compound & symmetry & method & plasma frequency [eV] & rms Fermi velocity [×10⁵ m/s] & resistivity times mean free path [×10⁻¹⁶ Ω m²] & lowest plasma frequency [eV] & highest plasma frequency [eV] & resistivity times mean free path along best axis [×10⁻¹⁶ Ω m²] \\
\hline
Ti4CoIn3 & P4/mmm & r2SCAN & 2.60 & 2.42 & 19.6 & 1.74 & 2.93 & 16.0 \\
La4SiBiN & Cmcm & r2SCAN+rVV10 & 2.17 & 3.24 & 36.0 & 1.58 & 2.46 & 29.9 \\
Mg3Au5 & Cmmm & r2SCAN & 6.95 & 11.2 & 11.8 & 6.55 & 7.25 & 11.3 \\
UVC2 & Pnma & r2SCAN & 1.97 & 1.49 & 20.4 & 1.87 & 2.12 & 18.6 \\